Computed values

crystal; symmetry; case; method; remark; surface energy [J/m2]
Sc₅Y₂N₇(100) surface; C2/m; t_film = 10.2 Å; LDA; doubtful: it includes the strain energy of another functional's geometry; 1.66
Li2UBr6; C2/m; (110) surface, 11.3 Å film; PBEsol; -; 0.03
MnNi2; I41/amd; (001) surface, 10.8 Å film; MEAM (force field); -; 1.79
Hf₂Y₂N₃(010) surface; C2/m; t_film = 6.7 Å; HSE06; doubtful: it includes the strain energy of another functional's geometry; 1.95
Pd₈PtAs₂(110) surface; C2/m; t_film = 3.8 Å; LDA; doubtful: it includes the strain energy of another functional's geometry; 1.80
Ni₈W(001) surface; I4/mmm; t_film = 3.5 Å; r2SCAN; -; 2.72
AlGa₂Rh₄Y(10-10) surface; R-3m; t_film = 6.2 Å; PBEsol; -; 1.90
FePSe(001) surface; P2₁/c; t_film = 7.9 Å; PET-OMAD-S (machine-learned potential); -; 0.83
Rh5Ni4; I4/mmm; (001) surface, 5.5 Å film; PBEsol; -; 2.64
Al₂In₃P₄Sb(11-20) surface; R3m; t_film = 4.1 Å; PBEsol; -; 0.56
BaCaC2O6; P21/m; (010) surface, 7.8 Å film; HSE06; -; 0.74
PtS₂(001) surface; Fd-3m; t_film = 7.5 Å; HISS+SOC; doubtful: it includes the strain energy of another functional's geometry; 0.97
Cu₂BaSi(10-10) surface; P6₃/mmc; t_film = 10.7 Å; r2SCAN; -; 1.09
CaRbCl₃(100) surface; P4/mbm; t_film = 7.4 Å; PET-MAD-S 1.6 (machine-learned potential); -; 0.28
TiCu3Al2; P63/mmc; (10-10) surface, 7.1 Å film; r2SCAN; -; 1.97
Al₄GaFe₅(110) surface; P4/mmm; t_film = 8.1 Å; HSE06; doubtful: it includes the strain energy of another functional's geometry; 0.55